Computed values

1. glassy In₂O₃, In atom (bonded to 5 O; 3.81 Å from the defect) at an O vacancy (charge +2; the missing O was bonded to 4 In; nearest metals In at 2.4 Å, In at 2.4 Å, In at 2.4 Å, In at 2.5 Å and In at 3.1 Å): r²SCAN (remark: not checked against measurements; a learned potential made the glass; without the cell's charged background, about 0.2 eV higher per unit of positive charge; with the core hole its sign may differ) initial-state ΔBE(In 1s) vs. the In mean in the defect-free film -0.25 eV, In 1s BE shift (initial state only, same atom, defective minus pristine) 0.17 eV
2. dissociation of adsorbed AlFI₂ into AlFI* and I* on Al-terminated ZrAl₃(110) (D0₂₃ structure): optB88-vdW//rev-vdW-DF2 (remark: the same calculation in rev-vdW-DF2 missed its lab check) activation barrier relative to the adsorbed reactant 0.09 eV, apparent activation barrier, referenced to the gas-phase reactant -2.51 eV
3. migration of the F atom deeper into ZrSi₂ at its Si-terminated (021) surface, axes c < a < b, the most weakly bound atom of an adsorbed layer of 9.8 F atoms/nm² (6 per cell), with the others left on the surface, from its most stable site up to 2.58 Å deep to that 2.58 to 5.16 Å deep: BEEF-vdW + harmonic transition-state theory on rescaled rev-vdW-DF2 geometries and vibrations (remark: not checked against measurements; metastable, as a structure with a displaced host atom lies lower; the saddle leads to a state with another adatom moved) rate constant at 200 °C expressed as log₁₀(k/s⁻¹) 5.6, rate constant at 300 °C expressed as log₁₀(k/s⁻¹) 6.9, rate constant at 400 °C expressed as log₁₀(k/s⁻¹) 7.8
4. monoclinic ZrO₂ [P2₁/c, No. 14], zinc atom occupying a zirconium lattice site, spin state with total moment 1 μB for defect charge -1 and 0 μB for defect charge -2: DD-r2SCAN (remark: one charge is never the lowest (negative U); the carrier changes its orbital on the way; the host also self-traps holes; such barriers missed their lab check, and real ones can be far lower) Marcus-theory energy barrier to hole capture, initial charge -2 0.00 eV
5. reaction Ni(iPr-amd)2* → Ni(iPr-amd)* + iPr-amd* on Ni/Si-terminated NiSi(111) precovered with 2.6 Si per nm², 1.54 nm² cell, iPr-amd: N,N'-diisopropylacetamidinate: optB88-vdW//rev-vdW-DF2 (remark: the same calculation in rev-vdW-DF2 missed its lab check on clean surfaces' barriers; the surface itself rearranges; the layer rearranges into a higher form than its reference, and a lower one may exist; the path may rise further; only an estimate, as no saddle converged) activation barrier relative to the adsorbed reactant 1.54 eV
6. Si(111), with one H on each top Si atom, etch step (*Si)3Si• + C2F6(g) → (*Si)3SiF + CF3(CF2)(g) (the dangling bond taking F from C2F6), 1.15 nm² cell: r2SCAN+rVV10 r(Si–F) (newly formed bond, product) 1.62 angstrom
7. α-Al₂O₃, complex of a hafnium atom occupying an aluminum lattice site and a gallium atom occupying an aluminum lattice site, charge 0, spin 1/2, about C3 symmetry, nucleus: O with 4 Al at 1.86 to 1.99 Å, 4.95 Å from the atom with the most spin, mean of 3 alike: HSE (remark: this charge is never the stable one) isotropic ¹⁷O hyperfine constant A_iso -3.60 MHz, anisotropic part b of the ¹⁷O hyperfine interaction (A∥ = a_iso + 2b) -0.66 MHz, nuclear quadrupole coupling constant of ¹⁷O 3.11 MHz, electric field gradient asymmetry parameter 0.41, N↑ − N↓ in the atom's Voronoi cell 0.004 electrons, p-orbital spin population in the atom's PAW sphere 0.003 electrons
8. substitutional N on the O site in amorphous Ga-Zn-O (Ga:Zn = 2:1), original local environment of the O site: 2 Ga at 1.94 and 2.13 Å, 2 Zn at 1.97 and 1.98 Å: HSE06 (relaxed in HSE06) (remark: a learned potential made the glass; not checked against measurements, and a related check on crystals missed; one site in one model; includes a lasting rearrangement of the glass) transition level ε(0/+1) measured down from the CBM 1.28 eV, transition level ε(-1/+1) measured from the VBM 1.44 eV, transition level ε(0/+1) measured from the VBM 1.84 eV
9. S on Si's site with added H near the interface of pseudomorphic Si0.75Ge0.25 on Si(001), 3.4 Å deep in Si, measured from interface 1: HSE (remark: one site in one model) net spin magnetic moment in charge state +1 0.00 μB
10. WCl₆* dissociation to WCl₅* + Cl* over Si-precovered, Si-terminated tetragonal WSi₂(112) (14.5 adatoms/nm²), surface cell area 1.24 nm²: harmonic transition-state theory on optB88-vdW//rev-vdW-DF2 (remark: the same calculation in rev-vdW-DF2 missed its lab check on clean surfaces' barriers; the layer rearranges into a lower form than its reference; an adsorbed state may be short-lived; the search may have missed a lower arrangement of the layer) log10 of the rate constant of the forward reaction in s⁻¹ at 200 °C 11.9, log10 of the rate constant of the forward reaction in s⁻¹ at 300 °C 12.0, log10 of the rate constant of the forward reaction in s⁻¹ at 400 °C 12.1
11. the reaction Rh(C2H4)2(acac)* → Rh(C2H4)2* + acac* on Rh(100), acac: acetylacetonate: harmonic transition-state theory on rev-vdW-DF2 (remark: this method missed its lab check on barriers; DFT didn't follow the whole path) log10 of the rate constant of the forward reaction in s⁻¹ at 200 °C 5.9, log10 of the rate constant of the forward reaction in s⁻¹ at 300 °C 7.3, log10 of the rate constant of the forward reaction in s⁻¹ at 400 °C 8.3, log₁₀(k_−1/s⁻¹), reverse step, per site with θ = 1 for each reacting adsorbate, T = 300 °C -0.8, log₁₀ of the surface reaction probability per collision from the gas phase at 300 °C 0.0
12. amorphous mixed oxide of indium, gallium and zinc in the atomic proportions 3:2:1, O atom (bonded to 4 In and 1 Zn; 3.05 Å from the defect) at an O vacancy holding one H (charge -1; as H on metal; the missing O was bonded to 2 In, 1 Ga and 1 Zn; nearest metals Zn at 1.8 Å, Ga at 2.0 Å, In at 2.2 Å, In at 2.6 Å and In at 3.3 Å): r²SCAN (remark: such values missed their lab check; a learned potential made the glass; it may ionize in a larger cell; metals trap two of the electrons, and in HSE06 such forms are almost never as stable as charge +1; includes a lasting rearrangement of the glass) ¹⁷O C_Q -2.14 MHz, quadrupolar asymmetry parameter η_Q 0.40
13. H interstitial near the SiO₂/Si(001) interface (model 2), 0.1 Å from interface 1 into the Si, q = +1: bonded to 2 Si, q = -1: bonded to 1 Si: TASK (remark: one site in one model; a metastable level in HSE06; includes a wider rearrangement of the stack; its rebonding leaves an atom further out short of a bond; its depth differs with its charge; the same calculation in HSE06 missed its lab check) Fermi energy relative to the Si VBM at which charge states +1 and 0 are equally stable 0.55 eV
14. La₂Hf₂O₇ with an amorphous structure, reaction La-O + HCl → La-Cl + H-O of one molecule with one La-O bond, attack at La in 8-fold O coordination, breaking a typical 2.55 Å bond to O, which has 1 Hf and 3 La nearest neighbors and bond angles of 101°, 111° and 115° with that bond: PBE0-D3(BJ) on r2SCAN+rVV10 geometries (remark: a learned potential made the glass; the molecule falls apart with no barrier; the attacked bond doesn't fully break) calculated Γ-point electronic gap of the cell in the reaction's final state 6.03 eV
15. CaF2 [Fm-3m], O on F's site next to interstitial F, charge 0: r²SCAN (remark: the ground state's spin is unsure) F Bader charge (one atom, 0.7 Å from the defect center) -0.32 e, ⟨q_Bader⟩ over 3 Ca atoms at 2.3 Å from the defect centre 1.68 e, ⟨q_Bader⟩ over 3 F atoms at 2.5 Å from the defect centre -0.84 e, F Bader charge (one atom, 3.1 Å from the defect center) -0.84 e, ⟨q_Bader⟩ over 2 F atoms at 3.2 Å from the defect centre -0.84 e, ⟨q_Bader⟩ over 3 F atoms at 3.3 Å from the defect centre -0.85 e
16. α-cristobalite SiO2(101) with 4.9 single silanols per nm², band of the O-H stretch of OH bonded to Hf (the 2nd highest in wavenumber of 3 such; one mode per cell) at the reacting site after the step O-Hf(C5H5)(OH)2* + H2O → O-Hf(OH)3* + CpH (earlier: HfCp(NMe2)3 binds at O-H and loses NMe2 as HNMe2, then H2O replaces the grafted group's NMe2 with OH, releasing HNMe2 (twice)), 1.6 nm² cell: GGA-PBEsol (remark: the product may have lower forms) mean bond distance of the stretching bonds 0.968 angstrom
17. monoclinic HfO2(001) on amorphous SiO2, Hf atom (bonded to 6 O at 2.04 to 2.17 Å; 2.1 Å from the defect's centre; 1.6 Å into the monoclinic HfO2 from the interface) at an O vacancy (charge +2; 3.4 Å into the monoclinic HfO2 from the interface) in a stack: PBEsol ΔSCF on HSE06 geometries (remark: atoms' shifts narrowly missed their lab check; one small model of the interface; atoms move off their sites; the defect has rebonded away from its first site; the frozen core made Hf's shifts 21% too large in test molecules) Hf 4f core-level shift (CLS) referenced to the same atom in the defect-free cell 1.04 eV, initial-state Hf 4f binding energy shift relative to the same atom in the defect-free structure 1.09 eV, final-state (screening) contribution to the Hf 4f binding energy shift relative to the same atom in the defect-free structure -0.05 eV
18. the reaction CHCCCHCHO* + O* → CHCCCHCO* + OH* on Ir(100): RPBE//rev-vdW-DF2 activation energy relative to the separately adsorbed reactants 1.22 eV
19. amorphous Ga-Zn oxide (Ga:Zn = 1:1), O atom (bonded to 2 Ga and 1 Zn at 1.81 to 1.89 Å), defect-free, quenched sample 8: r2SCAN with semicore states (remark: such values missed their lab check; a learned potential made the glass) ¹⁷O C_Q 5.45 MHz
20. an N dangling bond (backed by two Si and one Ga) with added F near the interface of Si3N4 on the polar faces of Al0.25Ga0.75N, 1.1 Å into the amorphous Si3N4 from interface 1, the metal face, (0001), of Al0.25Ga0.75N against Si3N4: r²SCAN (remark: one site in one model; the site was built around H, so may be tight; a lower structure may be missing; a nearby site is lower; a lower state of another sort isn't counted; not checked against measurements) detachment energy of fluorine as a free atom, with the charge state staying at 0 0.76 eV
21. antipolar orthorhombic (Pbca) ZrO2 with Sc on 3.12% of the cation sites and V on 3.12% of the cation sites, stress-free, one quasi-random Zr30ScVO64 cell: DFT-LDA (remark: not checked against measurements) shortest lattice parameter of the pseudocubic cell 4.971 angstrom, b_pc (a_pc ≤ b_pc ≤ c_pc) 5.020 angstrom, largest of the three pseudocubic cell lengths 5.197 angstrom
22. gaseous RhCl(NH2), name: amidochlororhodium: G0W0@ωB97X-D3(BJ)//ωB97X-D3(BJ) (remark: not checked against measurements; a ground state's spin is unsure) BE of occupied level 7 (levels counted from the highest, degeneracies grouped) 11.2 eV, BE of occupied level 8 (levels counted from the highest, degeneracies grouped) 11.4 eV, BE of occupied level 9 (levels counted from the highest, degeneracies grouped) 11.5 eV, BE of occupied level 10 (levels counted from the highest, degeneracies grouped) 11.6 eV, BE of occupied level 11 (levels counted from the highest, degeneracies grouped) 11.8 eV, BE of occupied level 12 (levels counted from the highest, degeneracies grouped) 12.5 eV
23. solid Ta(iPr-guan)(C5Me5)(NtBu), molecular solid, space group: P21/c, formula units per primitive cell: 4: rev-vdW-DF2 average Ta–N bond length 2.061 angstrom, average Ta–C bond length 2.468 angstrom, minimum intermolecular C–H distance 2.59 angstrom, shortest H···H contact between neighboring molecules 2.14 angstrom, shortest C···C contact between neighboring molecules 3.36 angstrom
24. sixfold-coordinated site on the α-AlF₃ (011̄2) surface, ligand transfer F* + HBr → Br* + HF, which hands Br to a top Al atom (originally bonded to 6 F), 1.92 nm² surface cell: r2SCAN+rVV10 length of the Br–Al bond formed in the reaction, in the product geometry 2.31 angstrom